Within r²SCAN+rVV10, the reaction Mo(CO)6 → Mo(CO)5* + CO on amorphous SiO2 with 4.1 Si-CH3 per nm² (1.45 nm² cell) (remark: this method missed its lab check on barriers; may include the release of crowding strain; one patch of a glass that a learned potential made; the slab may have a lower form) is found to have an activation barrier from the adsorbed state of 1.37 eV and a TS energy relative to separated reactants of 0.81 eV. Within r²SCAN+rVV10, the etch step (*Si)2(*SiI)SiI + HI(g) → (*Si)(*SiI)SiI2 + *SiH (HI breaking the Si-Si back bond) on Si(100)-(2×1), with one I on each dimer atom (1.18 nm² cell) (remark: this method missed its lab check on barriers; a lower path may exist; includes the strain of a crowded layer) is found to have an activation energy from the adsorbed state of 3.03 eV, a barrier height relative to the separated reactants of 2.80 eV, a reverse barrier of 1.37 eV and a ΔE‡_overall (maximum of E$_j$ − E$_i$ with state j after state i) of 3.03 eV.